Calculated properties

## Al3Ir (P63/mmc), free-standing 1.49 nm thick (11-20) film, 7 atomic layers, 300 K, current along [1-100]
PBEsol on rescaled r2SCAN geometries results
remark: not checked against measurements
ballistic electrical conductance per unit transverse length: 6.86 G₀/nm
ballistic electrical conductance divided by cross-section area: 0.356 ×10¹⁵ S/m²
area-normalized ballistic conductance relative to bulk: 1.35
bulk-normalized conductivity (CRTA, same τ as bulk): 1.30